IGZO (R3m, rhombohedral), iridium incorporated on the indium sublattice (Ir_In), ordered host, defect in charge state 0; r²SCAN; interatomic separation r(Ir-O) for the 6 O atoms closest to Ir: 2.10 Å; force constant k of the Ir–O stretch (6 nearest O atoms): 7.6 eV/Å²